Q: What does PBEsol on HSE06 geometries give for W_{Ga} in wurtzite GaN (charge +2, spin 1/2, about Cs symmetry, nucleus: Ga with 4 N at 1.91 to 2.06 Å, 3.2 Å from the atom with the most spin, mean of 2 alike) (remark: the isotropic part lacks core polarization)?
A: The Fermi contact term for ⁶⁹Ga is 37.5 MHz and the ⁶⁹Ga anisotropic hyperfine parameter b (A∥ = a + 2b) is 1.38 MHz.

Task: estimate the r2SCAN on HSE06 geometries result for Hf_{Ga}-Li_{Ga} in monoclinic Ga₂O₃ (charge +1, spin 1, on the Ga site with 4 O at a mean 1.84 Å and the Ga site with 6 O at a mean 2.00 Å, about C1 symmetry, nucleus: Ga with 6 O at 1.93 to 2.06 Å, 2.01 Å from the atom with the most spin) (remark: the isotropic part lacks core polarization; in a test radical the isotropic part was over 25% off the all-electron value).
Answer: Fermi contact term for ⁶⁹Ga -34.8 MHz and ⁶⁹Ga anisotropic hyperfine parameter b (A∥ = a + 2b) -0.58 MHz

Task: estimate the PBEsol on HSE06 geometries result for B_{Ga}-Ga_{As} in zinc-blende GaAs in F4̄3m, No. 216 (charge -1, spin 1/2, about Cs symmetry, nucleus: Ga with 1 B at 2.12 Å and 3 Ga at 2.43 to 2.54 Å, part of the defect and with the most spin) (remark: the isotropic part lacks core polarization).
Answer: Fermi contact term for ⁶⁹Ga 3.38 MHz and ⁶⁹Ga anisotropic hyperfine parameter b (A∥ = a + 2b) 55.0 MHz

Task: estimate the DD-PBE0 on HSE06 geometries result for Mg_{Ga}-Mg_{Ga} in zinc-blende GaP in F4̄3m, No. 216 (charge -1, spin 1/2, about C2v symmetry, nucleus: Ga with 4 P at 2.31 to 2.37 Å, 2.31 Å from the atom with the most spin, mean of 2 alike) (remark: probably depends on the cell's size; the isotropic part lacks core polarization).
Answer: Fermi contact term for ⁶⁹Ga -36.0 MHz and ⁶⁹Ga anisotropic hyperfine parameter b (A∥ = a + 2b) -1.09 MHz